{"compound": "Mg diffusion in the Σ9 symmetric tilt grain boundary of fcc Cu with (221) boundary plane and [11̄0] tilt axis", "method": "r²SCAN", "remark": "this method missed its lab check", "vacancy-mediated migration barrier of substitutional Mg on Cu sites along [11̄0], as an Mg–vacancy pair [eV]": 0.82, "vacancy-mediated migration barrier of substitutional Mg on Cu sites along [114̄], as an Mg–vacancy pair [eV]": 1.31}
{"compound": "Mg diffusion along the coincidence interface of Cu(111) with bcc Ta(110)", "system": "matched at 14:10 surface cells, rotated by 10.2°, Ta strained by 3.1% and -2.7%", "method": "RPBE", "remark": "the same calculation in r2SCAN missed its lab check; an idealized interface", "vacancy-mediated migration barrier of substitutional Mg on Cu sites along [1̄01], as an Mg–vacancy pair [eV]": 1.04, "vacancy-mediated migration barrier of substitutional Mg on Cu sites along [12̄1], as an Mg–vacancy pair [eV]": 1.04}